Calculated properties

orthorhombic TaVO5 [Pmn21], at the lattice parameters of TaNbO5 by SCAN → calculated energy band gap 1.89 eV